Calculated properties

With PBE0-D3(BJ), we obtain for gaseous [Ba(NEt2)2]2 a shortest Ba-N distance (centre to ligand) of 2.433 Å, a longest Ba-N distance (centre to ligand) of 2.713 Å, an intrinsic atomic orbital charge on the central Ba of 1.86 e, a Bader charge on the central Ba of 1.52 e and a distance between the two central atoms of 3.977 Å.

Calculations on SnEt4 adsorbed on bare Cu(111) (coverage 0.67 per nm², intact) with rev-vdW-DF2 (remark: the same calculation in r2SCAN+rVV10 missed its lab check) yield an adsorption energy (negative if bound) of -0.73 eV.

With HSE06 (relaxed in HSE06), we obtain for N on O's site in amorphous In-Ga-Zn oxide (In:Ga:Zn = 3:2:1) (at an O site originally bonded to Ga at 1.91 Å, In at 2.17 Å, In at 2.21 Å, Zn at 2.24 Å, Fermi level at the conduction band minimum, against ½N2 and ½O2) (remark: a learned potential made the glass; not checked against measurements, and a related check on crystals missed; one site in one model) a formation energy (charge +1) of 5.80 eV, a formation energy (charge 0) of 4.73 eV and a formation energy (charge -1) of 3.78 eV.

Calculations on the H$_{i}$–Si$_{Al}$ complex in α-Al$_2$O$_3$ (charge +1, spin 1/2, about C1 symmetry, nucleus: Si with 6 O at 1.76 to 1.88 Å, part of the defect, 3.61 Å from the atom with the most spin) with r²SCAN on HSE06 geometries (remark: this charge is never the stable one; the isotropic part lacks core polarization) yield an isotropic ²⁹Si hyperfine coupling a of -9.89 MHz and an axial ²⁹Si hyperfine coupling b (A∥ = a + 2b) of -0.74 MHz.

Calculations on Mn$_{Si}$ in 4H-SiC (Si_k site, net magnetic moment 3 μB when the charge is 0 and 4 μB when it is -1) with HSE (remark: such barriers missed their lab check, and real ones can be far lower) yield a Marcus capture barrier (electron capture at charge 0) of 1.15 eV and a Marcus capture barrier (hole capture at charge -1) of 0.95 eV.

With r²SCAN ΔSCF on r²SCAN+rVV10 geometries, we obtain for a surface O atom (bonded to H and 2 Hf; 0.1 Å above the adsorbate-free surface's top heavy atom) beside reacted acetic acid (split into C2H3O2 (on Hf) and H (on O)) on bare ($\bar{1}$11) surface of monoclinic HfO$_2$ (adsorbed at an areal density of 0.76/nm²) (remark: its lab check passed, but had no case like this; other products may be lower) a core-level O 1s binding energy (from the vacuum level of the adsorbate-free surface, calibrated to one measured line) of 537.23 eV, a core-level O 1s binding-energy shift (relative to the substrate's own line) of 1.75 eV, an initial-state part of the O 1s shift (relative to the substrate's own line) of 0.52 eV and a final-state (screening) part of the O 1s shift (relative to the substrate's own line) of 1.23 eV.

With LAK, we obtain for ScPtIn in P$\bar{6}$2m, hexagonal (r2SCAN lattice parameters and atomic positions) a product ρλ of resistivity and mean free path (constant mean free path, along a) of 21.0 ×10⁻¹⁶ Ω m², a product ρλ of resistivity and mean free path (constant mean free path, along c) of 9.49 ×10⁻¹⁶ Ω m² and a product ρλ of resistivity and mean free path (constant mean free path, from the conductivity's mean over directions) of 15.0 ×10⁻¹⁶ Ω m².

Calculations on WP$_2$ in Cmc2$_1$, orthorhombic (r2SCAN-relaxed structure, a < c < b) with r²SCAN + Boltzmann transport with a constant mean free path (remark: not checked against measurements) yield a transverse orbital magnetoresistance Δρ/ρ (averaged over three axes, with field times mean free path at 100 T nm) of 0.53 %, a transverse orbital magnetoresistance Δρ/ρ (averaged over three axes, with field times mean free path at 1000 T nm) of 28 %, a longitudinal orbital magnetoresistance Δρ/ρ (averaged over three axes, with field times mean free path at 100 T nm) of 0.084 % and a longitudinal orbital magnetoresistance Δρ/ρ (averaged over three axes, with field times mean free path at 1000 T nm) of 4.7 %.

With RPBE//rev-vdW-DF2, we obtain for the step in which surface-bound cyclopentadienyl reacts with one O adatom to leave the CCHCHCHCH ring and OH bound to Ir(211) (remark: not checked against measurements) a reaction energy (each species adsorbed separately) of 0.79 eV.

Calculations on the gas-phase dissociative ionization e⁻ + Ir(MeCp)(cod) → Ir(cod)⁺ + MeCp + 2 e⁻ (cod: 1,5-cyclooctadiene) with r²SCAN-D4//ωB97X-D3(BJ) (remark: not checked against measurements) yield a thermochemical threshold energy at 0 K of 10.55 eV.

With ωB97X-D3(BJ), we obtain for the gas-phase formation of SiCl$_3$N(CH$_3$)$_2$ and HCl from SiCl$_4$ and HN(CH$_3$)$_2$ by protonolysis a reaction entropy at 298 K and 1 bar of -1.4 J/(mol K) and a zero-point contribution to the reaction enthalpy of -11.2 kJ/mol.

Calculations on Ca$_2$Zn$_3$Sn$_6$ in Cmcm, orthorhombic (crystal structure from r2SCAN, cell edges c, a, b in order of increasing length) with LAK + Boltzmann transport with a constant mean free path (remark: the same calculation in r2SCAN missed its lab check; the mean Hall coefficient's sign depends on the scattering that is assumed) yield an ordinary weak-field Hall coefficient at 295 K (negative if electron-like) (field along a) of 4.16 ×10⁻¹⁰ m³/C, an ordinary weak-field Hall coefficient at 295 K (negative if electron-like) (field along b) of -13.6 ×10⁻¹⁰ m³/C, an ordinary weak-field Hall coefficient at 295 K (negative if electron-like) (field along c) of 0.509 ×10⁻¹⁰ m³/C and an ordinary weak-field Hall coefficient at 295 K (negative if electron-like) (averaged over directions) of -2.97 ×10⁻¹⁰ m³/C.